Calculated properties

DFT-HSE06 run on cubic CHfN3Zr3 [Pm-3m, No. 221] finished: density of states within about 0.2 eV of the Fermi energy = 0.233 states/eV per atom, arithmetic mean of the Voigt and Reuss shear moduli = 188.8 GPa, Young's modulus (Voigt–Reuss–Hill average) = 459.2 GPa, elastic tensor component C11 = 564.1 GPa, elastic tensor component C12 = 122.3 GPa, elastic tensor component C44 = 170.0 GPa
DFT-r2SCAN run on tetragonal AlCaPt [P4/nmm, No. 129] finished: density of states within about 0.2 eV of the Fermi energy = 0.499 states/eV per atom, free-carrier plasma energy averaged over all directions = 5.321 eV, Drude plasma frequency for light polarized in the basal plane = 6.212 eV, Drude plasma energy ħω_p along the c axis = 2.787 eV, directionally averaged resistivity–mean free path product = 11.91 10⁻¹⁶ Ω m², ρλ figure of merit for basal-plane transport = 8.874 10⁻¹⁶ Ω m²